1. ordered Ba0.5Ca0.5Pt4B (space group P6/mmm, no. 191): r2SCAN shear modulus G 50.5 GPa, elastic modulus (E) 138 GPa, lateral contraction ratio ν 0.37, ρ 14.6 g cm⁻³, bulk modulus 170 GPa, A^U 0.40
2. ordered Sb2Se1.5S1.5 (space group Pmc2_1, no. 26): r2SCAN+rVV10 shear modulus G 16.5 GPa, elastic modulus (E) 41.8 GPa, lateral contraction ratio ν 0.27, ρ 5.26 g cm⁻³, bulk modulus 27.2 GPa, A^U 1.7
3. SnMgBa2 (space group Fm-3m, no. 225): r2SCAN shear modulus G 15.3 GPa, elastic modulus (E) 37.9 GPa, lateral contraction ratio ν 0.24, ρ 4.44 g cm⁻³, bulk modulus 23.9 GPa, A^U 1.3
4. AgNiSrGe (space group P4/nmm, no. 129): r2SCAN shear modulus G 15.9 GPa, elastic modulus (E) 43.1 GPa, lateral contraction ratio ν 0.36, ρ 6.20 g cm⁻³, bulk modulus 50.4 GPa, A^U 1.3
5. Al4Au2Sr3 (space group C2/m, no. 12): r2SCAN shear modulus G 22.5 GPa, elastic modulus (E) 58.5 GPa, lateral contraction ratio ν 0.30, ρ 5.40 g cm⁻³, bulk modulus 49.1 GPa, A^U 0.52
6. Pt2Mg9Ba (space group I4_1/amd, no. 141): r2SCAN shear modulus G 20.1 GPa, elastic modulus (E) 52.9 GPa, lateral contraction ratio ν 0.32, ρ 4.62 g cm⁻³, bulk modulus 48.2 GPa, A^U 0.39
7. Zr8Pd3Ag (space group P4/mmm): r2SCAN shear modulus G 48.6 GPa, elastic modulus (E) 129 GPa, lateral contraction ratio ν 0.33, ρ 7.87 g cm⁻³, bulk modulus 123 GPa, A^U 0.77
8. AlAu4Mn (space group C2/m, no. 12): r2SCAN shear modulus G 31.1 GPa, elastic modulus (E) 86.7 GPa, lateral contraction ratio ν 0.40, ρ 14.5 g cm⁻³, bulk modulus 137 GPa, A^U 4.9
9. Sn6PdY2 (space group Cmmm, no. 65): r2SCAN shear modulus G 39.2 GPa, elastic modulus (E) 98.7 GPa, lateral contraction ratio ν 0.26, ρ 7.35 g cm⁻³, bulk modulus 68.0 GPa, A^U 0.14
10. PdNbS2 (space group P6_3/mmc, no. 194): r2SCAN shear modulus G 46.6 GPa, elastic modulus (E) 123 GPa, lateral contraction ratio ν 0.32, ρ 6.09 g cm⁻³, bulk modulus 101 GPa, A^U 2.5
11. Ca5Si2Bi (space group I4/mcm, no. 140): r2SCAN shear modulus G 32.8 GPa, elastic modulus (E) 78.1 GPa, lateral contraction ratio ν 0.19, ρ 3.40 g cm⁻³, bulk modulus 41.6 GPa, A^U 0.16
12. Al3Pt2Sc2Si (space group Cm, no. 8): r2SCAN shear modulus G 73.9 GPa, elastic modulus (E) 187 GPa, lateral contraction ratio ν 0.27, ρ 7.30 g cm⁻³, bulk modulus 133 GPa, A^U 0.47